Computed values

Ba3Zr2TiO9 (space group P-3m1, No. 164), (10-10) surface plane, terminated by a half-occupied layer of O over BaTiO and, on the other side, terminated by a half-occupied layer of O over BaZrO, 2 O and BaZrO / r2SCAN / average surface energy: 1.21 J/m2 / mean direction-averaged surface stress (tensile positive): -0.2 N/m
CuMgVO4 (space group Cmcm) / r2SCAN / formation enthalpy: -2.3 eV per atom
Nb2O2(SO4)3 (space group Pna2_1, No. 33), interstitial H atom, under the most favorable growth conditions for the defect / r2SCAN with HSE06 band edges / formation energy in the +1 charge state with the Fermi level at the valence band maximum: -2.74 eV / formation energy in the 0 charge state with the Fermi level at the valence band maximum: 0.96 eV / formation energy in the -1 charge state with the Fermi level at the valence band maximum: 5.53 eV
Y2Cu3Ga4Al (space group P-4m2, No. 115), (112) surface plane, terminated by CuGa over Y2CuGa2Al / r2SCAN / outward relaxation of surface Ga atoms relative to the slab center: -0.06 Å / outward relaxation of surface Cu atoms relative to the slab center: -0.23 Å